Calculated properties

Compound & System & Method & Remark & Result \\
\hline
OH-terminated amorphous SiO2 (4.1 OH nm⁻²) & reaction [C2F3O2]* + MoCl5 → Cl* + [C2F3O2]MoCl4 at a full inhibitor layer of CF3COOH (bound by CF3COOH + OH* → C2O2F3* + H2O; 3.4 per nm²), less one molecule per cell,, 1.45 nm² cell & r2SCAN+rVV10 & not checked against measurements; one patch of a glass that a learned potential made; the slab has a lower form & transition-state level, with the zero of energy at the separated reactants 1.27 eV; ΔE‡ (from the adsorbed state) 2.00 eV; reaction energy before product desorption, relative to the separated reactants -0.12 eV; ΔE_rxn (separated reactants → separated products) 0.18 eV \\
clean Ru(0001) surface & reaction Hf(NEtMe)4 → Hf(NEtMe)3* + NEtMe* (Hf(NEtMe)4 = tetrakis(ethylmethylamido)hafnium) at a full inhibitor layer of trimethoxy(propyl)silane (bound by Si(nPr)(OMe)3 → SiC6H15O3* + ½ H2; 1.9 per nm²), 1.57 nm² cell & rev-vdW-DF2//r2SCAN+rVV10 & not checked against measurements; the inhibitors move aside, over an unknown barrier & transition-state level, with the zero of energy at the separated reactants 2.01 eV; ΔE‡ (from the adsorbed state) 2.77 eV; ΔE_TS = E_TS(with inhibitor) − E_TS(without inhibitor), best site on each surface 4.33 eV; reaction energy before product desorption, relative to the separated reactants 0.23 eV \\
amorphous HfO2 with 6.7 OH per nm² & reaction O-H* + HfCpCl3 → O-Hf(C5H5)Cl2* + HCl (HfCpCl3 = trichloro(cyclopentadienyl)hafnium) at a full inhibitor layer of (dimethylamino)trimethylsilane (bound by SiMe3(NMe2) + H* → SiC3H9* + C2H7N; 2.5 per nm²), less one molecule per cell,, 1.19 nm² cell & HSE06-D3(BJ)//r2SCAN+rVV10 & not checked against measurements; one patch of a glass that a learned potential made & transition-state level, with the zero of energy at the separated reactants -0.31 eV; ΔE‡ (from the adsorbed state) 1.20 eV; ΔE_TS = E_TS(with inhibitor) − E_TS(without inhibitor), best site on each surface 1.10 eV; reaction energy before product desorption, relative to the separated reactants -0.53 eV; ΔE_rxn (separated reactants → separated products) -0.35 eV \\
bare W(110) & reaction [C2H3O2]* + MoF6 → F* + [C2H3O2]MoF5* at a full inhibitor layer of acetic acid (bound by AcOH → C2H3O2* + ½ H2; 7.4 per nm²), 1.48 nm² cell & optB88-vdW//r2SCAN+rVV10 & not checked against measurements & transition-state level, with the zero of energy at the separated reactants 1.78 eV; reaction energy before product desorption, relative to the separated reactants -0.68 eV \\